Relaxed structures from a DFT study of these cases:
- an O vacancy with added N near the interface of amorphous ZrO2 on amorphous SiO2
- an O vacancy near the interface of amorphous ZrO2 on amorphous SiO2

They can include metastable forms and reference structures, such as a clean host or a free molecule. Learned potentials proposed many of the starting structures, and made any amorphous part.

A periodic cell (NO149Si35Zr40, charge -1), relaxed in r2SCAN:
225
Lattice="11 0 0 0 11 0 0 0 24.5741" pbc="T T T"
O 7.035 3.715 0.067
Zr 8.061 7.368 0.136
Si 7.992 2.394 0.194
Zr 3.309 10.805 0.21
O 1.245 3.279 0.544
O 0.771 8.754 0.548
O 7.022 1.28 0.919
Zr 4.333 7.616 0.904
O 9.306 2.819 1.078
O 1.627 0.326 1.233
Zr 10.616 4.643 1.182
O 6.256 8.004 1.228
O 9.039 8.745 1.41
Zr 10.799 10.435 1.378
O 8.726 5.863 1.502
Zr 7.253 10.104 1.496
O 3.973 0.913 1.874
O 3.39 9.277 1.922
O 9 0.167 2.025
Zr 2.227 2.148 2.116
O 0.637 5.916 2.312
O 4.148 3.392 2.53
O 3.451 6.714 2.489
Zr 5.659 1.982 2.737
O 0.174 1.457 2.92
O 7.382 3.044 2.997
O 0.208 9.178 3.015
O 5.835 10.812 2.953
Zr 9.255 1.923 3.161
Zr 7.88 5.025 3.232
O 9.818 4.154 3.252
Zr 1.67 7.694 3.254
O 7.521 9.123 3.32
Zr 9.344 8.298 3.446
O 1.547 3.525 3.451
Zr 3.729 10.478 3.54
Zr 3.971 5.086 3.727
O 5.955 5.508 3.684
O 2.549 1.041 3.964
O 8.19 0.614 4.416
Zr 0.366 5.046 4.4
O 8.364 6.666 4.374
O 10.939 7.166 4.481
O 2.741 8.802 4.541
O 2.198 6.02 4.633
O 5.361 1.721 4.669
Zr 6.702 10.101 4.909
Zr 1.146 2.019 5.086
O 10.013 2.359 5.231
O 4.704 10.204 5.268
O 3.852 3.875 5.373
O 9.241 9.118 5.356
O 7.636 4.423 5.51
O 6.166 8.166 5.521
O 0.301 0.169 5.706
O 4.472 6.289 5.66
Zr 6.535 6.205 5.818
O 1.257 3.922 5.888
Zr 9.225 0.355 6.148
O 10.172 5.349 6.114
Zr 4.144 8.398 6.237
Zr 9.847 7.36 6.334
Zr 4.472 2.205 6.436
O 2.415 1.633 6.712
Zr 9.077 3.644 6.674
Zr 2.773 5.179 6.686
O 7.314 10.654 6.767
O 8.061 6.813 7.15
O 0.506 8.078 7.234
O 8.414 1.836 7.251
Zr 0.911 10.127 7.275
O 2.845 9.749 7.41
O 4.901 0.558 7.628
O 3.169 7.049 7.555
O 5.947 2.874 7.668
O 9.863 10.324 7.839
O 3.438 3.687 8.007
O 5.12 8.761 7.985
O 0.026 3.046 8.108
O 1.262 5.51 8.11
O 5.838 5.806 8.153
Zr 6.787 0.993 8.336
O 8.795 4.238 8.601
Zr 1.85 2.272 8.664
O 0.974 0.429 8.817
Zr 1.69 7.393 8.951
Zr 7.785 6.052 9.072
Zr 4.02 10.387 9.097
O 9.791 6.53 9.332
Zr 5.08 4.003 9.422
Zr 10.833 4.641 9.359
Zr 4.9 7.39 9.431
O 3.385 1.321 9.642
O 6.09 10.449 9.722
O 8.459 1.109 9.755
O 3.188 8.551 9.761
O 0.431 8.916 9.764
Zr 10.134 10.771 9.845
O 6.938 7.621 9.937
O 3.687 5.88 9.997
O 6.024 2.19 10.152
O 6.876 4.654 10.323
O 1.364 3.52 10.415
O 1.012 6.235 10.597
Zr 7.98 2.915 10.698
O 9.061 9.271 10.807
O 9.834 3.756 11.037
Zr 10.408 7.634 11.051
Zr 7.048 9.377 11.143
N 4.036 3.699 11.191
O 10.84 0.916 11.254
O 3.89 10.587 11.415
O 5.103 8.316 11.451
Zr 4.207 1.739 11.594
Zr 2.66 5.065 11.632
O 8.915 6.614 12.035
Zr 0.232 2.633 12.067
O 7.353 10.893 12.35
Si 4.171 9.311 12.351
O 2.328 1.844 12.524
O 7.93 2.424 12.589
O 0.384 7.745 12.752
O 5.487 1.611 13.107
Si 7.042 1.211 13.223
O 1.006 4.327 13.212
O 3.475 5.968 13.243
O 7.249 8.201 13.165
O 2.901 8.723 13.165
Si 8.365 7.026 13.471
O 5.2 9.739 13.575
Si 1.805 1.416 14.017
O 0.273 1.888 13.961
O 1.925 10.851 14.24
O 7.678 5.831 14.312
Si 0.058 7.542 14.307
Si 6.16 8.682 14.321
O 9.45 7.747 14.448
O 9.628 4.155 14.514
Si 2.281 9.335 14.54
Si 4.322 6.069 14.593
O 5.369 7.329 14.649
Si 0.233 4.538 14.653
O 7.487 0.939 14.76
O 5.061 4.633 14.818
O 0.419 6.114 14.936
O 2.757 2.162 15.078
O 0.949 8.625 15.096
Si 8.372 4.781 15.339
O 7.041 9.406 15.473
O 3.372 9.27 15.734
Si 7.665 10.864 15.927
O 7.214 3.806 15.953
O 3.497 6.307 15.995
O 0.671 3.845 16.052
Si 5.596 3.902 16.162
O 4.943 2.439 16.432
Si 3.395 1.988 16.547
O 9.207 10.881 16.456
O 9.03 5.558 16.597
O 3.137 0.497 17.082
O 0.322 1.387 17.073
O 6.826 0.295 17.238
Si 3.373 9.922 17.206
Si 0.905 2.904 17.333
O 5.066 4.782 17.442
Si 4.257 6.201 17.427
O 2.511 2.894 17.566
O 5.436 7.29 17.645
Si 10.01 0.621 17.66
O 4.796 9.774 17.882
Si 8.965 5.726 18.19
O 2.373 9.102 18.178
O 9.155 1.772 18.45
Si 6.174 10.372 18.37
O 3.177 6.532 18.591
O 7.719 6.581 18.639
O 0.193 3.408 18.707
O 10.282 6.5 18.702
O 7.054 9.061 18.737
Si 6.493 7.543 18.84
O 10.358 10.536 18.814
O 8.749 4.304 18.912
Si 9.702 3.07 19.266
Si 2.621 7.917 19.264
O 5.95 0.254 19.687
O 1.237 7.611 19.969
Si 10.701 7.207 20.087
O 5.887 7.19 20.3
Si 9.863 10.172 20.318
O 3.634 8.443 20.432
O 9.868 8.561 20.432
O 8.378 10.722 20.645
Si 6.984 0.493 20.89
O 9.653 2.861 20.884
O 7.19 2.078 21.003
O 10.504 6.146 21.303
Si 4.699 7.593 21.318
O 10.857 10.898 21.376
Si 8.335 2.852 21.836
O 3.915 6.298 21.888
O 7.781 4.326 22.187
O 6.276 10.966 22.235
O 5.381 8.494 22.499
Si 0.39 0.348 22.83
O 0.963 1.884 22.789
O 1.04 7.515 22.827
O 2.574 4.127 22.941
O 5.183 4.244 22.865
Si 10.675 6.586 22.86
Si 3.852 5.158 23.059
O 1.682 10.295 23.129
Si 6.127 9.732 23.239
O 8.527 2.063 23.252
Si 6.674 4.642 23.344
O 9.429 7.473 23.314
Si 1.977 2.805 23.686
Si 1.571 8.708 23.749
O 6.768 6.177 23.751
O 10.771 5.354 23.913
O 10.404 0.067 24.05
O 7.517 9.362 23.974
O 3.166 8.655 24.053
O 3.142 1.793 24.189
O 3.891 5.934 24.469
O 5.279 10.239 24.545

A periodic cell (NO149Si35Zr40, charge -1), relaxed in r2SCAN:
225
Lattice="11 0 0 0 11 0 0 0 24.5741" pbc="T T T"
O 7.035 3.666 0.094
Zr 8.055 7.352 0.124
Si 8.018 2.354 0.195
Zr 3.265 10.753 0.25
O 0.742 8.649 0.479
O 1.221 3.261 0.553
O 7.059 1.219 0.907
Zr 4.331 7.585 0.932
O 9.335 2.79 1.069
Zr 10.626 4.657 1.169
O 1.553 0.274 1.279
O 6.257 7.999 1.271
Zr 10.773 10.282 1.286
O 8.735 5.757 1.355
O 9.036 8.679 1.453
Zr 7.286 10.081 1.532
O 3.939 0.857 1.886
O 3.36 9.237 1.937
O 9.082 0.148 2.03
Zr 2.225 2.142 2.125
O 0.583 5.96 2.352
O 4.164 3.321 2.46
O 3.421 6.688 2.502
Zr 5.668 1.931 2.698
O 7.407 2.958 2.947
O 5.831 10.793 2.934
O 0.266 1.636 3.036
O 0.227 9.131 3.012
Zr 7.829 4.947 3.051
Zr 9.313 1.922 3.17
O 9.813 4.165 3.234
Zr 1.688 7.672 3.306
O 1.727 3.663 3.434
O 7.6 9.214 3.389
O 5.889 5.433 3.515
Zr 9.379 8.299 3.554
Zr 3.697 10.464 3.565
Zr 3.862 4.978 3.666
O 2.593 1.077 3.999
O 8.263 6.635 4.142
O 8.268 0.616 4.443
Zr 0.337 5.068 4.425
O 10.919 7.154 4.605
O 2.739 8.814 4.574
O 5.444 1.708 4.658
O 2.194 6.038 4.667
Zr 6.694 10.203 4.921
Zr 1.167 2.065 5.108
O 10.02 2.414 5.258
O 4.693 10.25 5.273
O 3.886 3.891 5.372
O 7.569 4.407 5.352
Zr 6.566 6.282 5.51
O 6.18 8.253 5.451
O 9.284 9.024 5.495
O 0.336 0.205 5.715
O 4.536 6.309 5.665
O 1.272 3.956 5.889
O 10.123 5.329 6.144
Zr 9.277 0.372 6.196
Zr 4.189 8.422 6.271
Zr 4.516 2.212 6.408
Zr 9.884 7.329 6.55
Zr 8.932 3.678 6.596
O 2.462 1.67 6.719
Zr 2.81 5.218 6.701
O 7.361 10.657 6.786
O 7.929 6.686 7.068
O 8.456 1.838 7.277
O 0.58 8.112 7.307
O 2.939 9.826 7.329
Zr 1.005 10.138 7.259
O 4.949 0.592 7.612
O 6.018 2.881 7.63
O 3.191 7.075 7.588
O 9.957 10.363 7.875
O 3.475 3.727 8.015
O 5.158 8.761 8.006
O 0.072 2.993 8.138
O 1.268 5.527 8.093
Zr 6.835 0.989 8.348
O 8.795 4.258 8.54
O 5.668 5.769 8.464
Zr 1.89 2.298 8.678
O 1.143 0.373 8.855
Zr 7.707 6.035 9.061
O 9.736 6.621 9.119
Zr 1.734 7.362 9.073
Zr 4.024 10.479 9.093
Zr 10.805 4.64 9.282
Zr 5.155 3.917 9.408
Zr 4.853 7.45 9.484
O 3.489 1.439 9.667
O 3.158 8.727 9.711
O 6.086 10.47 9.713
O 8.496 1.056 9.769
O 6.921 7.638 9.947
O 0.435 8.881 9.861
Zr 10.223 10.74 9.877
O 3.337 6.219 10.141
O 6.079 2.168 10.156
O 6.968 4.583 10.343
O 1.378 3.54 10.425
O 0.813 6.148 10.585
Zr 8.037 2.861 10.723
O 9.056 9.293 10.817
O 9.844 3.784 11
Zr 10.321 7.584 11.013
Zr 7.046 9.408 11.127
O 10.883 0.962 11.241
N 4.069 3.827 11.159
O 5.069 8.398 11.459
O 3.907 10.697 11.461
Zr 4.2 1.841 11.642
Zr 2.596 5.109 11.661
O 8.799 6.588 11.957
Zr 0.233 2.687 12.062
Si 4.149 9.393 12.369
O 7.296 10.896 12.379
O 2.337 1.946 12.56
O 8.005 2.393 12.621
O 0.34 7.635 12.704
O 5.515 1.707 13.121
O 7.185 8.197 13.139
O 2.851 8.778 13.123
Si 7.05 1.229 13.248
O 0.948 4.371 13.248
O 3.408 5.98 13.306
Si 8.283 6.997 13.409
O 5.149 9.763 13.634
Si 1.788 1.466 14.034
O 0.255 1.921 13.957
O 1.932 10.901 14.224
O 7.608 5.796 14.252
Si 0.003 7.527 14.264
Si 6.129 8.687 14.324
O 9.389 7.704 14.369
Si 2.216 9.366 14.504
O 9.601 4.193 14.593
Si 4.286 6.078 14.635
Si 0.204 4.572 14.704
O 5.34 7.336 14.669
O 7.467 0.943 14.787
O 5.02 4.636 14.851
O 0.389 6.15 14.996
O 0.844 8.688 14.995
O 2.734 2.186 15.115
Si 8.307 4.822 15.348
O 7.046 9.394 15.461
O 3.265 9.239 15.73
Si 7.669 10.846 15.928
O 7.186 3.809 15.962
O 0.664 3.865 16.092
O 3.502 6.319 16.06
Si 5.57 3.886 16.18
O 4.941 2.411 16.436
O 9.22 10.863 16.43
Si 3.392 1.972 16.568
O 8.864 5.697 16.593
O 3.154 0.474 17.088
O 0.326 1.378 17.059
Si 3.364 9.893 17.195
O 6.85 0.26 17.257
Si 0.909 2.892 17.35
O 5.037 4.731 17.48
Si 4.286 6.18 17.474
Si 10.018 0.597 17.639
O 2.512 2.87 17.597
O 5.527 7.204 17.669
O 4.822 9.706 17.795
Si 8.945 5.732 18.194
O 2.395 9.108 18.223
O 9.159 1.732 18.445
Si 6.169 10.322 18.358
O 0.201 3.367 18.735
O 10.306 6.458 18.664
O 3.236 6.55 18.651
O 8.755 4.258 18.807
O 7.057 9.027 18.759
O 10.365 10.499 18.782
O 7.773 6.562 18.857
Si 6.516 7.508 18.906
Si 9.692 3.042 19.247
Si 2.63 7.92 19.305
O 5.923 0.194 19.682
O 1.228 7.583 19.954
Si 10.693 7.176 20.057
O 5.844 7.19 20.34
Si 9.863 10.143 20.285
O 9.858 8.531 20.399
O 3.598 8.445 20.513
O 8.383 10.707 20.621
Si 6.972 0.449 20.874
O 9.61 2.867 20.866
O 7.162 2.038 21
O 10.479 6.117 21.273
O 10.874 10.864 21.335
Si 4.671 7.577 21.373
Si 8.303 2.826 21.828
O 3.9 6.269 21.932
O 7.741 4.293 22.202
O 6.283 10.916 22.226
O 5.378 8.455 22.556
O 1.041 7.492 22.749
Si 0.388 0.304 22.798
O 0.95 1.844 22.793
Si 10.679 6.556 22.827
O 5.163 4.203 22.912
O 2.564 4.085 22.96
Si 3.835 5.122 23.096
O 1.683 10.256 23.122
O 8.527 2.04 23.241
O 9.428 7.432 23.305
Si 6.113 9.718 23.266
Si 6.656 4.604 23.379
Si 1.95 2.771 23.704
Si 1.579 8.653 23.7
O 6.74 6.14 23.791
O 10.828 5.339 23.887
O 7.508 9.353 24.005
O 10.378 10.992 23.991
O 3.159 8.607 24.062
O 3.093 1.755 24.247
O 3.871 5.897 24.508
O 5.242 10.234 24.546

A periodic cell (NO149Si35Zr40, charge +1), relaxed in r2SCAN:
225
Lattice="11 0 0 0 11 0 0 0 24.5741" pbc="T T T"
Zr 8.093 7.428 0.027
O 5.257 10.186 0.001
Si 8.001 2.384 0.24
O 7.066 3.749 0.204
Zr 3.285 10.76 0.249
O 1.253 3.266 0.538
O 0.756 8.676 0.458
Zr 4.371 7.597 0.908
O 7.041 1.261 0.967
O 9.33 2.818 1.099
Zr 10.691 4.657 1.107
O 8.817 5.81 1.225
O 1.59 0.271 1.308
O 6.292 8.014 1.278
Zr 10.785 10.312 1.274
O 9.039 8.71 1.419
Zr 7.271 10.085 1.528
O 3.981 0.85 1.9
O 9.077 0.153 2.039
O 3.347 9.211 1.958
Zr 2.262 2.143 2.103
O 0.607 5.971 2.318
O 4.185 3.312 2.5
O 3.466 6.677 2.493
Zr 5.685 1.937 2.784
Zr 7.849 4.977 2.798
O 0.262 1.648 3.022
O 7.416 2.993 3.033
O 0.225 9.119 2.979
O 5.854 10.799 2.981
Zr 9.3 1.926 3.167
O 9.782 4.203 3.188
Zr 1.716 7.685 3.241
O 1.71 3.655 3.417
O 7.6 9.176 3.379
O 5.949 5.369 3.522
Zr 9.382 8.275 3.482
Zr 3.708 10.456 3.554
Zr 3.9 5.004 3.668
O 2.609 1.077 4
O 8.272 6.532 4.058
Zr 0.306 5.07 4.357
O 8.243 0.609 4.459
O 2.173 6.028 4.64
O 10.932 7.165 4.557
O 2.718 8.802 4.583
O 5.424 1.721 4.757
Zr 6.723 10.135 4.936
Zr 1.152 2.078 5.039
O 4.721 10.182 5.245
O 9.992 2.404 5.251
O 3.823 3.86 5.388
O 9.321 9.045 5.437
Zr 6.594 6.199 5.468
O 4.525 6.271 5.531
O 6.213 8.203 5.501
O 0.309 0.212 5.617
O 7.415 4.358 5.781
O 1.201 3.944 5.868
O 10.103 5.338 6.068
Zr 9.272 0.396 6.179
Zr 4.22 8.356 6.2
Zr 9.957 7.356 6.442
Zr 4.452 2.22 6.464
Zr 2.726 5.208 6.607
O 2.405 1.607 6.738
Zr 8.994 3.668 6.676
O 7.417 10.61 6.821
O 8.057 6.838 6.999
Zr 1.093 10.178 7.108
O 8.444 1.828 7.316
O 2.973 9.744 7.257
O 0.581 8.19 7.356
O 3.168 7.035 7.507
O 4.908 0.544 7.579
O 5.86 2.846 7.923
O 10.096 10.513 7.944
O 3.358 3.713 8.003
O 5.146 8.798 7.994
O 1.211 5.53 8.076
O 0.098 2.956 8.218
O 5.737 5.89 8.2
Zr 6.799 0.941 8.314
O 8.847 4.338 8.602
Zr 1.891 2.225 8.721
O 1.467 0.165 8.876
Zr 7.795 6.167 8.909
Zr 1.745 7.326 9.005
Zr 3.923 10.442 9.026
Zr 4.993 4.223 9.282
O 9.829 6.609 9.256
Zr 10.843 4.628 9.355
Zr 4.946 7.47 9.432
O 3.575 1.452 9.714
O 3.205 8.579 9.708
O 6.025 10.552 9.798
O 7.805 1.665 9.913
O 7.007 7.741 9.857
Zr 10.529 10.514 9.89
O 3.595 5.902 9.975
O 0.58 8.811 10.02
O 6.812 4.892 10.24
O 1.431 3.522 10.474
O 0.998 6.15 10.655
O 9.123 9.286 10.799
O 5.464 2.944 10.942
Zr 7.877 3.295 10.923
O 10.831 1.095 10.96
O 9.827 3.877 11.096
Zr 10.373 7.518 11.128
Zr 7.079 9.43 11.172
N 4.308 3.738 11.324
O 5.12 8.332 11.435
O 3.743 10.538 11.451
Zr 2.688 5 11.616
Zr 4.045 1.572 11.75
Zr 0.162 2.67 12.097
O 8.874 6.579 12.117
O 7.425 10.966 12.333
Si 4.152 9.266 12.362
O 2.217 1.9 12.568
O 7.77 2.56 12.748
O 0.354 7.737 12.8
O 5.397 1.444 13.159
O 0.981 4.3 13.235
O 3.412 5.95 13.205
O 7.253 8.231 13.192
O 2.921 8.647 13.206
Si 7.004 1.223 13.264
O 5.209 9.744 13.534
Si 8.341 7.043 13.553
O 0.136 1.773 13.909
Si 1.684 1.374 14.052
O 1.919 10.81 14.132
Si 6.129 8.687 14.336
O 9.59 4.172 14.441
O 7.64 5.863 14.396
Si 0.045 7.554 14.366
O 9.438 7.766 14.509
Si 4.269 6.069 14.566
O 5.314 7.33 14.591
Si 2.292 9.318 14.556
Si 0.187 4.553 14.665
O 7.442 0.913 14.785
O 5.004 4.63 14.771
O 0.406 6.116 14.962
O 2.622 2.13 15.104
O 0.959 8.63 15.136
Si 8.338 4.731 15.339
O 6.979 9.398 15.512
O 3.393 9.326 15.736
O 7.149 3.772 15.912
O 0.594 3.811 16.034
O 3.433 6.316 15.95
Si 7.62 10.857 15.966
Si 5.534 3.903 16.128
O 4.847 2.454 16.395
O 9.163 10.887 16.479
Si 3.307 1.995 16.566
O 9.074 5.387 16.615
O 3.044 0.508 17.104
O 0.259 1.4 17.103
Si 3.345 9.943 17.231
O 6.789 0.315 17.267
Si 0.832 2.922 17.354
O 5.029 4.815 17.39
Si 4.173 6.207 17.399
O 2.44 2.924 17.574
O 5.284 7.359 17.645
Si 9.946 0.636 17.692
O 4.746 9.854 17.947
Si 8.892 5.701 18.179
O 2.357 9.067 18.153
O 7.587 6.56 18.399
Si 6.148 10.399 18.412
O 9.1 1.796 18.487
O 3.076 6.474 18.562
O 0.114 3.458 18.708
O 10.163 6.547 18.682
O 7.009 9.062 18.735
Si 6.424 7.549 18.78
O 10.286 10.536 18.83
O 8.672 4.341 19.015
Si 2.577 7.879 19.242
Si 9.642 3.097 19.306
O 5.955 0.277 19.733
O 1.169 7.639 19.922
Si 10.641 7.223 20.058
O 5.901 7.16 20.268
Si 9.826 10.171 20.34
O 3.608 8.361 20.418
O 9.806 8.56 20.46
O 8.366 10.749 20.73
Si 6.969 0.529 20.943
O 9.637 2.87 20.927
O 7.167 2.117 21.055
O 10.504 6.125 21.253
Si 4.716 7.56 21.294
O 10.888 10.873 21.352
Si 8.326 2.869 21.884
O 3.985 6.254 21.912
O 6.235 0.015 22.285
O 7.809 4.343 22.299
O 5.396 8.501 22.46
O 1.109 7.497 22.729
Si 0.424 0.33 22.793
O 1.004 1.861 22.775
Si 10.751 6.557 22.792
O 2.618 4.091 22.952
O 5.214 4.196 22.965
Si 3.886 5.129 23.088
O 1.716 10.279 23.126
Si 6.1 9.743 23.237
O 8.497 2.061 23.296
O 9.508 7.444 23.281
Si 6.687 4.645 23.439
Si 1.997 2.783 23.687
Si 1.61 8.669 23.686
O 10.91 5.336 23.845
O 6.725 6.192 23.819
O 10.419 0.051 24.003
O 7.512 9.389 23.962
O 3.188 8.628 24.064
O 3.119 1.768 24.283
O 3.891 5.919 24.496

A periodic cell (NO149Si35Zr40, charge +2, net moment 1 μB), relaxed in r2SCAN:
225
Lattice="11 0 0 0 11 0 0 0 24.5741" pbc="T T T"
O 6.989 3.692 0.087
Zr 8.002 7.376 0.063
Si 7.969 2.388 0.166
Zr 3.221 10.784 0.234
O 0.674 8.692 0.463
O 1.149 3.305 0.56
O 7.022 1.269 0.946
Zr 4.289 7.599 0.897
O 9.281 2.824 1.055
Zr 10.581 4.703 1.151
O 6.205 8.026 1.223
O 1.542 0.293 1.313
Zr 10.736 10.334 1.256
O 8.997 8.735 1.392
O 8.678 5.883 1.465
Zr 7.234 10.09 1.487
O 3.938 0.881 1.881
O 9.034 0.161 2.042
O 3.288 9.237 1.982
Zr 2.222 2.176 2.064
O 0.601 5.975 2.331
O 4.187 3.369 2.479
O 3.434 6.694 2.524
Zr 5.673 1.96 2.654
O 0.224 1.689 3.004
O 7.37 3.05 2.998
O 0.194 9.155 2.979
O 5.804 10.786 2.953
Zr 9.246 1.957 3.116
O 9.792 4.203 3.233
Zr 7.829 5.045 3.157
Zr 1.682 7.728 3.268
O 7.506 9.122 3.324
O 1.715 3.662 3.437
Zr 9.334 8.301 3.431
Zr 3.711 10.485 3.547
Zr 3.896 5.024 3.684
O 5.901 5.483 3.699
O 2.608 1.101 4.004
O 8.169 0.641 4.408
Zr 0.347 5.092 4.373
O 8.308 6.661 4.355
O 10.92 7.197 4.508
O 5.41 1.679 4.635
O 2.721 8.82 4.634
O 2.184 6.04 4.695
Zr 6.711 10.121 4.888
Zr 1.107 2.088 4.981
O 9.952 2.42 5.245
O 4.692 10.215 5.311
O 3.858 3.849 5.415
O 9.187 9.125 5.366
O 0.25 0.236 5.543
O 7.552 4.418 5.524
O 6.166 8.202 5.579
O 4.448 6.326 5.707
Zr 6.532 6.218 5.769
O 1.227 3.906 5.901
Zr 9.213 0.445 6.124
O 10.14 5.365 6.069
Zr 4.444 2.092 6.294
Zr 9.832 7.396 6.328
Zr 4.169 8.394 6.255
Zr 9.014 3.72 6.628
O 2.359 1.507 6.72
Zr 2.765 5.188 6.666
O 7.324 10.688 6.786
Zr 1.023 10.339 7.118
O 8.069 6.777 7.176
O 0.469 8.293 7.174
O 8.424 1.892 7.3
O 2.809 9.518 7.532
O 5.925 2.824 7.571
O 4.824 0.55 7.687
O 3.376 6.891 7.829
O 10.044 10.519 7.82
O 1.185 5.697 7.969
O 3.41 3.726 8.056
O 5.138 8.784 8.08
O 5.88 5.745 8.211
Zr 6.802 0.956 8.324
O 0.172 3.045 8.308
Zr 1.948 2.252 8.641
O 8.934 4.322 8.597
Zr 1.664 7.619 8.756
O 1.236 0.345 8.861
Zr 5.257 3.927 9.187
Zr 7.875 6.093 9.151
Zr 4.028 10.394 9.164
O 9.898 6.664 9.324
Zr 10.956 4.729 9.359
Zr 4.898 7.371 9.41
O 3.502 1.496 9.749
O 6.089 10.503 9.721
O 8.47 1.057 9.759
Zr 10.259 10.79 9.832
O 6.913 7.682 9.855
O 3.203 8.489 9.865
O 0.464 8.99 9.9
O 6.056 2.255 10.159
O 6.953 4.61 10.273
O 1.167 6.397 10.441
O 4.006 5.406 10.48
Zr 8.106 2.901 10.656
O 1.428 3.789 10.663
O 9.145 9.306 10.84
Zr 10.459 7.646 11.05
O 10.96 1.088 11.119
O 9.876 3.873 11.061
Zr 7.107 9.409 11.095
N 3.989 4.23 11.168
O 5.142 8.433 11.402
O 3.995 10.756 11.482
Zr 4.232 1.84 11.623
O 8.782 6.587 11.723
Zr 0.242 2.718 12.106
Zr 2.142 5.446 12.052
Si 4.233 9.395 12.35
O 7.315 10.881 12.359
O 8.084 2.373 12.542
O 2.432 2.054 12.58
O 0.642 6.998 12.713
O 5.584 1.745 13.031
O 2.878 8.799 12.996
O 7.212 8.147 13.057
Si 7.123 1.234 13.212
Si 8.316 6.938 13.218
O 0.97 4.397 13.445
O 3.395 6.096 13.434
O 5.2 9.722 13.637
Si 1.872 1.503 14.047
O 0.324 1.914 13.957
O 9.546 7.686 13.979
O 7.729 5.749 14.121
O 2.048 10.93 14.12
Si 0.114 7.367 14.22
Si 6.229 8.667 14.306
Si 2.253 9.382 14.391
Si 4.345 6.121 14.745
O 5.453 7.324 14.718
O 0.834 8.702 14.71
O 7.511 0.963 14.751
O 9.639 4.16 14.77
Si 0.215 4.547 14.94
O 5.018 4.646 14.874
O 2.776 2.209 15.154
O 0.361 6.144 15.219
Si 8.307 4.876 15.378
O 7.214 9.39 15.358
O 3.226 9.16 15.642
Si 7.787 10.85 15.879
O 7.191 3.86 15.962
Si 5.58 3.871 16.2
O 3.564 6.357 16.152
O 0.745 3.825 16.261
O 9.344 10.894 16.339
O 5.013 2.366 16.401
Si 3.473 1.916 16.589
O 8.746 5.882 16.571
O 3.241 0.392 17.004
O 0.437 1.313 17.116
Si 3.455 9.811 17.103
O 6.994 0.193 17.235
Si 1.019 2.8 17.492
O 5.011 4.657 17.512
O 4.972 9.618 17.531
Si 10.079 0.568 17.629
Si 4.304 6.122 17.586
O 2.627 2.771 17.676
O 5.563 7.103 17.814
Si 8.971 5.776 18.173
O 2.533 9.048 18.177
Si 6.241 10.232 18.274
O 9.217 1.711 18.412
O 8.921 4.237 18.606
O 10.325 6.533 18.614
O 3.229 6.481 18.737
O 7.111 8.951 18.751
O 10.336 10.441 18.763
O 0.312 3.246 18.878
O 7.805 6.454 19.011
Si 6.575 7.446 19.019
Si 9.738 3.015 19.231
Si 2.66 7.904 19.32
O 5.893 0.108 19.578
O 1.224 7.669 19.939
Si 10.699 7.215 20.034
Si 9.819 10.14 20.275
O 9.833 8.534 20.427
O 5.909 7.22 20.47
O 3.631 8.449 20.515
O 8.336 10.702 20.593
Si 6.899 0.407 20.802
O 9.509 2.886 20.834
O 7.067 1.997 20.956
O 10.493 6.13 21.237
O 10.817 10.897 21.32
Si 4.662 7.578 21.417
Si 8.195 2.806 21.78
O 3.855 6.275 21.931
O 6.182 10.863 22.143
O 7.632 4.272 22.157
O 1.007 7.516 22.749
O 5.293 8.426 22.669
Si 0.339 0.347 22.771
O 0.911 1.882 22.778
Si 10.639 6.586 22.788
O 5.083 4.201 22.942
O 2.485 4.127 22.963
Si 3.77 5.139 23.094
O 1.636 10.301 23.119
O 8.436 2.039 23.214
O 9.377 7.457 23.256
Si 6.048 9.736 23.256
Si 6.588 4.603 23.357
Si 1.877 2.818 23.7
Si 1.521 8.695 23.688
O 6.708 6.138 23.774
O 10.743 5.385 23.886
O 10.344 0.061 23.988
O 7.459 9.395 23.987
O 3.095 8.666 24.091
O 3.012 1.824 24.322
O 3.806 5.923 24.507
O 5.21 10.3 24.55
